CaH2PbO2Br2 (010) surface (space group Cm), 7.8 Å slab by HSEsol -> calculated band gap 4.3 eV